DFT results

## Sb substitution for Si at the (103)[010] symmetric tilt GB in C11b-type MoSi2, most stable site, one solute atom per 0.99 nm²
r²SCAN results
d_min(Sb-Mo) at the Sb solute: 2.65 Å
d_min(Sb-Si) at the Sb solute: 2.71 Å
Bader charge of the Sb solute: -0.08 e
volume of the Voronoi polyhedron around the Sb solute: 14.7 Å³